| crystal | space group | method | ħω_p [eV] | √⟨v_F²⟩ [×10⁵ m/s] | ρ$_0$ × λ [×10⁻¹⁶ Ω m²] | min. plasma freq. [eV] | largest principal plasma frequency [eV] | electrical resistivity times electron mean free path (ρ·λ) for transport along the best axis [×10⁻¹⁶ Ω m²] |
|---|---|---|---|---|---|---|---|---|
| tetragonal Co$_3$Mn$_4$Ni | I4/mmm | r²SCAN | 4.06 | 2.93 | 10.4 | 3.92 | 4.13 | 10.1 |
| monoclinic Nb$_2$PtTa$_5$ | C2/m | r²SCAN | 4.40 | 4.17 | 11.5 | 4.12 | 4.64 | 10.4 |
| orthorhombic GeIrTb | Pnma | r²SCAN | 2.90 | 4.32 | 26.6 | 2.40 | 3.21 | 20.5 |
| tetragonal Au$_2$Ba$_2$In | P4/mbm | r²SCAN | 3.26 | 4.23 | 21.4 | 3.08 | 3.60 | 19.5 |
| tetragonal Ag$_2$Ca$_3$Zn | P4/mmm | r²SCAN | 5.96 | 6.46 | 10.4 | 5.85 | 6.19 | 10.1 |
| orthorhombic H$_4$LuRu | Ama2 | r²SCAN | 3.77 | 6.75 | 24.5 | 1.11 | 6.32 | 8.76 |
| Ca2Ga3 | Fdd2 | r²SCAN | 3.20 | 4.95 | 25.8 | 2.80 | 3.81 | 20.5 |
| Sr2Ru2P2N | C2/m | r²SCAN | 3.13 | 4.02 | 21.6 | 1.84 | 3.66 | 15.7 |